DFT results

[PET-OMat-S (machine-learned potential)] ZnAl2SnN4 (space group P1): bulk modulus K = 156 GPa